DFT results

r2SCAN meta-GGA predicts that TlInCr2O8 (space group C2/m) has a formation energy of -1.75 eV per atom. r2SCAN+rVV10 gives P2 S1 Sn1 (space group Pmn2<sub>1</sub>) a net magnetic moment of 0.00 μB per atom.